When the ligand-exchange pathway from RuF₅ + BCl₃ to RuClF₄ + BCl₂F in the gas phase is calculated with ωB97X-D3(BJ), the r_Ru–Cl (new bond in product 1) is 2.14 Å, the Mayer bond order between the newly bonded Ru and Cl atoms in the first product is 1.23, the q_Ru (Hirshfeld, product 1) is 0.91 e, the d(B–F) of the new bond in the second product is 1.32 Å, the MBO(B–F) for the new bond in the second product is 1.27 and the q$_{Hirshfeld}$(B) in product 2 is 0.25 e.